Computed values

Compound	Space group	Case	Method	Remark	Result
potassium cyanide	Cc	-	mTASK	-	theoretical minimum direct energy gap 8.086 eV
La3AuS6	P-1	(110) surface, 7.1 Å film	EV93	-	theoretical energy band gap 1.08 eV
ordered Hg0.6Zn0.4Se	Cm	Cd_Hg center (site 2 of 3), 1-in-9 replacement	r2SCAN	-	theoretical energy separation between the highest filled and lowest empty states 0.044 eV
Ba5SSe4	Immm	(100) surface, 6.9 Å film	PBEsol+D3(BJ)	-	CBM depth below vacuum 2.54 eV
MnFe4Ni2Ga	Amm2	-	r2SCAN	doubtful	Γ-point frequency of the computational cell's topmost phonon branch 294.3 cm^-1; enthalpy of mixing ΔH_mix from the P-6m2 end members MnFe6Ga and MnNi6Ga -8.312 meV per atom
Sn2AsTe	R3m	P_As center, 1-in-7 replacement	r2SCAN+SOC	-	DOS within ~0.4 eV of EF 0.428 states/eV per atom
La2MnRh4Ge3	P-4m2	neutral Mn_La center, cell size N_atoms = 30	PBEsol	not the ground state	DOS within ~0.4 eV of EF 0.631 states/eV per atom; spin polarisation in the vicinity of the Fermi level -11.11 %; total spin magnetic moment of the cell 15.24 μ_B; maximum local spin moment 4.242 μ_B
Sc5BiSb3Te	Cmcm	-	r2SCAN	-	theoretical energy band gap 0.00 eV
VMn2Co	Fm-3m	(110) face, film thickness 8.0 Å	PBEsol	doubtful	total magnetic moment per atom 1.18 μB per atom
Sc4Ni6SiGe	P-3m1	-	PET-OMat-S (machine-learned potential)	-	formation energy per atom -0.69 eV/atom
MnFe2Ni2	P4/mmm	-	LDA	doubtful	DOS within ~0.4 eV of EF 1.264 states/eV per atom; spin polarisation in the vicinity of the Fermi level -17.36 %; maximum local spin moment 2.930 μ_B
Fr4TeO5	I4	Nb_Te center, 1-in-4 replacement	OFR2	-	total spin magnetic moment of the cell 1 μ_B